Calculated properties

We ran PBEsol on Mn at an interstitial site in sapphire (aluminum oxide) (+3 charge state with 2 unpaired e⁻) and found that its smallest eigenvalue of the on-site force-constant matrix of Mn is 35.5 eV/Å², its Mn self-force constant in the principal direction of intermediate stiffness is 35.5 eV/Å² and its on-site force constant of Mn along the stiffest direction is 39.8 eV/Å².

We ran LAK on r2SCAN geometries on an O atom (bonded to 1 Ga and 2 Zn; 3.62 Å from the defect) at interstitial H (charge -1; as a hydroxyl; nearest metals Zn at 2.4 Å, Zn at 2.5 Å, Ga at 2.6 Å, Ga at 2.8 Å and Zn at 3.0 Å) in gallium zinc oxide (amorphous, 1 Ga per 1 Zn) (remark: such values missed their lab check; a learned potential made the glass; metals trap two of the electrons; includes a lasting rearrangement of the glass; the sign means little, as η is near 1) and found that its C_Q (e²qQ/h) of ¹⁷O is 4.51 MHz.

When the band of the bend of NH bonded to N and Ru (mixed with the twist of NH2 bonded to N and Ru; the higher in wavenumber of 2 such; one mode per cell) at the reacting site after the step O-Ru(EtCp)* + N2H4 → O-Ru(NHNH2)* + EtCpH (earlier: Ru(EtCp)(dmpd) binds at O-H and loses dmpd as Hdmpd; dmpd = 2,4-dimethylpentadienyl) on Q³ α-cristobalite SiO₂(101) surface (4.9 SiOH nm⁻²) (lateral cell size 1.6 nm²) is calculated with rev-vdW-DF2 (remark: such values missed their lab check in r2SCAN+rVV10; the product may have lower forms), the harm. freq. is 1354 cm^-1.

When an O vacancy with added 2 F near the interface of amorphous HfO2 on amorphous SiO2 (0.8 Å into the amorphous SiO2 from interface 1) is calculated with HISS (remark: one site in one model; shallow levels aren't counted), the equilibrium charge state over the entire bandgap of amorphous HfO₂ is 0.00 e.

When Hf at the Cu/TaN coincidence phase boundary, (111) plane of Cu against the N-terminated (0001) plane of WC-type TaN (one solute per 0.66 nm² of interface, lattice-matched at 4:3 surface cells with a 30° twist, mismatch strain of -0.6% and -0.6% taken up by TaN) is calculated with RPBE (remark: the same calculation in r2SCAN missed its lab check; an idealized interface, with no sites tried inside the TaN; may depend strongly on the coverage; the two sides sheared, so it depends on the coverage; the fracture surfaces are metastable), the change in ideal work of separation per segregant atom, Rice-Wang thermodynamic model, segregant on the Cu fracture surface (negative if embrittling) is 3.22 eV.

We ran ωB97M-V/SMD//B3LYP-D4 on the breaking of the Si-Ge bond in a cluster model of SiGe, SiH₂(GeH₃)-GeH₃, on reaction with OH⁻ in the aqueous phase (no further explicit solvent waters, etchant at 1 M, associative pathway) (remark: this method missed its lab check; with so few waters the barrier may be far off; ωB97M-V's barriers for Ge and SiGe are far above those from measured etch rates) and found that its gas-phase electronic energy component of the Gibbs free energy of activation at 25 °C is -124.4 kJ/mol, its continuum solvation contribution to the Gibbs energy of activation at 25 °C is 120.0 kJ/mol, its ΔZPVE term in ΔG‡ (25 °C) is 4.4 kJ/mol, its thermal enthalpy correction to ΔG‡ (excluding ZPE) at 25 °C is -0.2 kJ/mol and its entropic component of the activation free energy (−TΔS, 25 °C) is 27.5 kJ/mol.

We ran PBE0-D3(BJ) on r2SCAN+rVV10 geometries on the reaction Si-N + H2 → Si-H + H-N of one molecule with one Si-N bond in a-Hf₂Si₂O₅N₂ (at one 1.74 Å bond picked as typical, with the attacked Si bonded to 1 O and 3 N, and the leaving N to 2 Si and 1 Hf at angles of 91° and 138° to the bond) (remark: a learned potential made the glass; the attacked bond doesn't fully break) and found that its computed E_LUMO − E_HOMO at Γ for the TS cell is 4.84 eV and its computed E_g(Γ) of the product cell is 4.79 eV.

We ran LC-ωPBE-D3(BJ)/SMD//B3LYP-D4 on the aqueous reaction between the OH⁻ anion and Si(OH)₃-F that breaks the Si–F bond (with 4 extra explicit water molecules and 1 M etchant, via an associative route) (remark: this method missed its lab check; the change with temperature is unreliable) and found that its base-10 logarithm of the per-bond Eyring rate in s⁻¹ at 80 °C and an etchant concentration of 1 mol L⁻¹ is 6.3.

We ran r²SCAN on an In atom (bonded to 6 O; 3.64 Å from the defect) at an O vacancy with one H 3.4 Å away (charge -1; as H on metal; the missing O was bonded to 3 In and 1 Ga; the metals nearest to the vacant site are In at 1.5 Å, In at 2.0 Å, Ga at 2.2 Å, In at 3.3 Å and Ga at 3.6 Å) in indium gallium oxide (amorphous, 1 In per 1 Ga) (remark: not checked against measurements; a learned potential made the glass; metals trap two of the electrons, and in HSE06 such forms are almost never as stable as charge +1; without the cell's charged background, about 0.2 eV higher per unit of positive charge; with the core hole its sign may differ) and found that its ΔE_B(In 1s, initial state) with respect to the pristine-film In average is -0.08 eV and its In 1s BE shift (initial state only, same atom, defective minus pristine) is -0.06 eV.

When the wet step in which aqueous HF₂⁻ breaks the Sn-O bond of Sn(OH)₃-OSn(OH)₂CH₃ (tin-oxo resist cluster model) (3 additional explicit water molecules, 1 M etchant, pathway in which the metal first binds the incoming group) is calculated with ωB97M-V/SMD//B3LYP-D4 (remark: this method missed its lab check; includes the metal's uptake of water; the metal may hold too few waters; forms with a further bridge, which can be much lower, were left out), the ΔE_el(separated reactants → reactant complex) is -122.6 kJ/mol, the electronic energy of the first transition state (Sn-F bond formation) relative to the separated reactants is -102.7 kJ/mol, the E_el(INT1, bond intact, new non-water group on the metal) − E_el(separated reactants) is -153.4 kJ/mol, the second-transition-state electronic energy ΔE measured from the isolated reactants (Sn–F bond making) is -121.1 kJ/mol, the second-intermediate electronic energy (bond not yet cleaved, incoming non-water group coordinated to the metal, zero at infinitely separated reactants) is -182.5 kJ/mol and the E_elec(TS3, Sn–O cleavage) − ΣE_elec(isolated reactants) is -145.6 kJ/mol.

When gaseous Si(OMe)3(dmp) (name: (3-dimethylaminopropyl)trimethoxysilane) is calculated with binary-encounter-Bethe (BEB) theory on G0W0 levels//ωB97X-D3(BJ) (remark: this method missed its lab check), the maximum total electron-impact ionization cross section is 35.1 Å².

When a Pd dopant on a Cd site in wurtzite cadmium sulphide (using elemental reference phases for the atomic chemical potentials) is calculated with HSE06 (remark: a hybrid suits this metal reservoir poorly; not checked against measurements), the formation energy with the Fermi level at midgap is 2.24 eV, the favoured charge state with the Fermi energy at the middle of the band gap is 0.00 e, the formation energy at the VBM for charge state +1 is 1.75 eV, the formation energy at the VBM for charge state 0 is 2.24 eV and the formation energy at the VBM for charge state -1 is 3.76 eV.